DFT results

Task: estimate the DFT-PBEsol result for ordered MgSb0.5As1.5 in No. 36.
Answer: average electron effective mass 0.36 mₑ

Q: What does vdW-DF3-opt1 give for CsLiOsO4 in I-4?
A: The average electron effective mass is 7.72 mₑ.

Task: estimate the MS2 result for B5PAs2Sb2 in Imm2.
Answer: average electron effective mass 0.38 mₑ

Q: What does rVV10 give for C4Cl4S3 in P-1 (at 3 GPa)?
A: The average electron effective mass is 1.38 mₑ.